Calculated properties

| formula | space group | experiment | functional | computed E$_g$^dir [eV] |
|---|---|---|---|---|
| ruthenium tetraphosphide | C222$_1$, No. 20 | RuP4 (r, CdP4 type, P21/c): band gap = 0.38 eV (powder, 300 to 500 K, thermal gap, twice the resistivity activation energy, resistivity vs temperature) | HSE06 | 1.97 |